Calculated properties

Formula & Symmetry & System & Functional & Result \\
\hline
hexagonal gallium nitride & - & Mo_Ga defect, Q = +2, S = 1/2, point group ~Cs & r2SCAN on HSE06 geometries & sum of Ga atomic spin populations 0.10 electrons; sum of Mo atomic spin populations 0.74 electrons; sum of N atomic spin populations 0.16 electrons \\
IGZO & P2/m & (Zn_Ga + Li_Zn) complex, row-wise ordering of Ga and Zn, pseudo-C1 defect with charge q = -1 and electron spin S = 1/2 & HSE06 & sum of Ga atomic spin populations 0.00 electrons; sum of In atomic spin populations 0.00 electrons; sum of Li atomic spin populations -0.01 electrons; sum of O atomic spin populations 1.01 electrons; sum of Zn atomic spin populations 0.00 electrons \\